Calculated properties

Formula	Symmetry	Case	Functional	Remark	Result
As3 Ga2 In3 P2 (112̄0) surface	R3m	film 8.3 angstroms in thickness	PET-OMAD-S (machine-learned potential)	-	surface energy 0.60 J m-2
bcc W	-	substitutional niobium, 3.12% Nb doping	PBE	doubtful: the k-mesh, or the interpolation on it, may be too coarse	mean density of states in a window of roughly ±0.4 eV centred on EF 0.455 states/eV per atom
AlB3P2Sb2	Cmm2	neutral Al vacancy, 32-atom cell, from the pure elements	PBEsol	-	E_f 0.29 eV
Be2Zn4S3Se3	P1	P substituting for S (site 1 of 3), 1 in 9	PBEsol	-	lattice constant a 3.760 Å; b 7.554 Å; lattice parameter c 8.441 Å; average distance from the dopant site to its 4 nearest neighbors 2.243 Å; change in average atomic volume 0.130 %
B1 Ga1 N1 Sb1	Pmn2₁	-	PBEsol	-	cell volume per atom 14.7 Å³/atom
rock-salt CsF	-	barium at the cesium position, 1 in every 16 substituted	rev-vdW-DF2	doubtful: it includes the strain energy of another functional's geometry	energy of substitution 0.27 eV
BiTaNbGe2Sb	Imm2	-	PET-OMat-S (machine-learned potential)	-	cell volume per atom 20.1 Å³/atom
MgZnTe2	Cm	Ag substituting for Mg (site 1 of 2), 12.5% Ag	PBE	-	lattice constant a 14.83 Å; b 4.456 Å; lattice parameter c 7.806 Å; average distance from the dopant site to its 4 nearest neighbors 2.787 Å; change in average atomic volume -0.507 %